Simulation summary

Within r2SCAN, from the optical spectrum, cubic Ir3Ga3Ge4 [Im-3m, no. 229] is found to have an intraband plasma frequency of 3.43 eV.